## ordered Zr2In0.5Al0.5 [P-6m2]
HSE06 results
DOS near EF (about ±0.2 eV): 0.803 states/eV per atom
G_Hill: 54.85 GPa
Hill-averaged Young's modulus: 140.5 GPa
elastic stiffness c11: 182.8 GPa
elastic stiffness c12: 99.57 GPa
elastic stiffness c13: 50.61 GPa

## RuCrVTa [P4mm]
PBEsol results
DOS near EF (about ±0.2 eV): 0.468 states/eV per atom
mean carrier speed at the Fermi energy: 3.401 10⁵ m/s
G_Hill: 101.1 GPa
Hill-averaged Young's modulus: 268.3 GPa
elastic stiffness c11: 456.7 GPa
elastic stiffness c12: 141.6 GPa

## Ti2RhSi2 [P4/mbm]
PBEsol results
DOS near EF (about ±0.2 eV): 0.560 states/eV per atom
G_Hill: 119.0 GPa
Hill-averaged Young's modulus: 293.5 GPa
elastic stiffness c11: 351.9 GPa
elastic stiffness c12: 132.2 GPa
elastic stiffness c13: 109.7 GPa

## MoWV2Ta2 [P4mm]
r²SCAN+rVV10 results
DOS near EF (about ±0.2 eV): 1.036 states/eV per atom

## Sn2Al3RuY3 [P-62m]
HSE06 results
DOS near EF (about ±0.2 eV): 0.205 states/eV per atom

## Zn3MgCsSb3 [Pmm2], using the CsMgZn3As3 cell parameters
r2SCAN results
DOS near EF (about ±0.2 eV): 0.060 states/eV per atom

## Ga3RuMg2 [R-3m]
WC results
DOS near EF (about ±0.2 eV): 0.383 states/eV per atom

## AlGa2 [C2/m]
r2SCAN results
DOS near EF (about ±0.2 eV): 0.320 states/eV per atom
mean carrier speed at the Fermi energy: 13.32 10⁵ m/s
direction-averaged Drude plasma frequency: 10.65 eV
(ρλ)_avg over directions: 6.945 10⁻¹⁶ Ω m²

## VHf4TaC3 [P3m1]
HSE06 results
DOS near EF (about ±0.2 eV): 0.469 states/eV per atom
spin polarization around the Fermi energy: 2.34 %
highest spin moment of any atom: 0.678 Bohr magnetons

## dhcp palladium [P63/mmc]
r²SCAN+rVV10 results
DOS near EF (about ±0.2 eV): 2.110 states/eV per atom
mean carrier speed at the Fermi energy: 2.422 10⁵ m/s

## W5Ti [P-3m1]
HSE06 results
DOS near EF (about ±0.2 eV): 0.459 states/eV per atom

## Ni5Fe [Cmmm]
vdW-DF-C09 results
DOS near EF (about ±0.2 eV): 0.981 states/eV per atom
spin polarization around the Fermi energy: -67.51 %
highest spin moment of any atom: 2.728 Bohr magnetons

## copper germanium sulphide (Cu2GeS3) [Imm2], -2.25% strain along the [010] axis, no transverse cell relaxation
r2SCAN results
DOS near EF (about ±0.2 eV): 0.068 states/eV per atom
energy relative to the unstrained structure: 4.417 meV/atom
tension-positive uniaxial stress: -3.452 GPa

## VReS3Te [P3m1]
LDA results
DOS near EF (about ±0.2 eV): 0.898 states/eV per atom
spin polarization around the Fermi energy: -16.92 %
highest spin moment of any atom: 0.376 Bohr magnetons

## Cs2KAgF6 [Fm-3m]
r2SCAN results
remark: doubtful: a missing or small moment may come from starting with too little spin, or none
DOS near EF (about ±0.2 eV): 1.048 states/eV per atom

## Zr2NbCN2 [I4mm]
PBEsol results
DOS near EF (about ±0.2 eV): 0.311 states/eV per atom
G_Hill: 168.6 GPa
Hill-averaged Young's modulus: 419.9 GPa
elastic stiffness c11: 489.2 GPa
elastic stiffness c12: 225.9 GPa
elastic stiffness c13: 111.5 GPa

## ScGd3O [Pm-3m], at a pressure of 3 GPa
WC results
remark: not the ground state
DOS near EF (about ±0.2 eV): 0.939 states/eV per atom
spin polarization around the Fermi energy: -28.01 %
highest spin moment of any atom: 6.978 Bohr magnetons

## nickel monophosphide (NiP) [Cmcm]
r²SCAN+SOC results
DOS near EF (about ±0.2 eV): 0.392 states/eV per atom
mean carrier speed at the Fermi energy: 6.617 10⁵ m/s

## Ta3HfCN3 [Amm2]
HISS results
DOS near EF (about ±0.2 eV): 0.215 states/eV per atom

## Sc2N [P63mc]
PBEsol results
DOS near EF (about ±0.2 eV): 0.816 states/eV per atom
G_Hill: 55.20 GPa
Hill-averaged Young's modulus: 140.9 GPa
elastic stiffness c11: 238.7 GPa
elastic stiffness c12: 70.01 GPa
elastic stiffness c13: 36.08 GPa

## Ir3ZnGa2 [P4/mmm]
r²SCAN+SOC results
DOS near EF (about ±0.2 eV): 0.176 states/eV per atom

## Pd5Mn [P-62m], shear strain of +2.25% between the [1-100] and [11-20] directions
HISS results
remark: not the ground state
DOS near EF (about ±0.2 eV): 0.416 states/eV per atom
spin polarization around the Fermi energy: -53.75 %
highest spin moment of any atom: 4.571 Bohr magnetons
energy relative to the unstrained structure: 1.141 meV/atom
τ_shear: 1.062 GPa

## SrYSi [P4/nmm]
PBEsol results
DOS near EF (about ±0.2 eV): 1.081 states/eV per atom
G_Hill: 18.31 GPa
Hill-averaged Young's modulus: 47.88 GPa
elastic stiffness c11: 76.64 GPa
elastic stiffness c12: 6.79 GPa
elastic stiffness c13: 36.09 GPa

## B19 VPt [Pmma], -0.8% uniaxial strain along [010]
MGGAC results
DOS near EF (about ±0.2 eV): 1.008 states/eV per atom
mean carrier speed at the Fermi energy: 3.265 10⁵ m/s